C1 O6 Si2 in C2, Sb atom occupying a Si lattice site, 12.5% Sb substitution by r²SCAN -> net spin magnetisation per cell 1 Bohr magnetons, largest single-site spin moment (m_max) 0.180 Bohr magnetons
Al1 Ga1 N2 in I-42d, Zn atom occupying an Al lattice site, sublattice concentration 1/8 by r2SCAN+D4 (remark: doubtful) -> net spin magnetisation per cell 0.333 Bohr magnetons, largest single-site spin moment (m_max) 0.059 Bohr magnetons
N4 Nb3 Ta1 in Pmm2, neutral Nb monovacancy (site 1 of 3), periodic cell with 32 atoms by HSE06 (remark: doubtful) -> net spin magnetisation per cell 0.003 Bohr magnetons, largest single-site spin moment (m_max) 0.002 Bohr magnetons
Al2 Ga1 In1 O6 in R3, neutral Al monovacancy (site 1 of 2), periodic cell with 40 atoms by r²SCAN -> net spin magnetisation per cell 2.999 Bohr magnetons, largest single-site spin moment (m_max) 0.456 Bohr magnetons
24R-carborundum, In atom occupying a Si lattice site (site 6 of 8), 4.17% In substitution by LDA (remark: doubtful) -> net spin magnetisation per cell 0.119 Bohr magnetons, largest single-site spin moment (m_max) 0.018 Bohr magnetons
phenacite-type trigermanium tetranitride, Bi atom occupying a Ge lattice site, sublattice concentration 1/12 by LDA (remark: doubtful) -> net spin magnetisation per cell 0.455 Bohr magnetons, largest single-site spin moment (m_max) 0.077 Bohr magnetons
Ge5 N8 Si1 in Pm, neutral Ge monovacancy (site 3 of 5), periodic cell with 28 atoms by r2SCAN+rVV10 -> net spin magnetisation per cell 4 Bohr magnetons, largest single-site spin moment (m_max) 0.648 Bohr magnetons
Cl3 Rb1 V1 in P6_3/mmc, S atom occupying a Cl lattice site, 5.56% S substitution by r²SCAN -> net spin magnetisation per cell 17 Bohr magnetons, largest single-site spin moment (m_max) 2.618 Bohr magnetons